First-principles data

Compound	Case	Method	Remark	Stable charge state at the a-InGaZn4O7 VBM [e]	Equilibrium defect charge in the n-type limit, EF = EC of amorphous InGaZn4O7 [e]
In substituting for Hf near the a-HfO2/a-InGaZn4O7 interface	distance to interface 2 = 2.0 Å, in a-HfO2, O coordination number 8	TASK	one site in one model; shallow levels aren't counted; includes a wider rearrangement of the stack	0.00	-1